First-principles data

* bixbyite yttrium sesquioxide, O–O complex (O_{i}–O_{i}), charge -1, spin 1/2, about C1 symmetry, nucleus: Y with 7 O at 2.23 to 2.37 Å, 2.26 Å from the atom with the most spin: r²SCAN on HSE06 geometries (remark: this charge is never the stable one; the isotropic part lacks core polarization) isotropic ⁸⁹Y hyperfine coupling a 6.72 MHz, axial ⁸⁹Y hyperfine coupling b (A∥ = a + 2b) -0.52 MHz
* ferroelectric orthorhombic hafnium(IV) oxide, Zr–Y complex (Zr_{Hf}–Y_{Hf}), charge 0, spin 1/2, about C1 symmetry, nucleus: Y with 7 O at 2.15 to 2.43 Å, part of the defect, 4.67 Å from the atom with the most spin: r²SCAN on HSE06 geometries (remark: the electron may be partly the host's own; the isotropic part lacks core polarization) isotropic ⁸⁹Y hyperfine coupling a -2.25 MHz, axial ⁸⁹Y hyperfine coupling b (A∥ = a + 2b) -1.75 MHz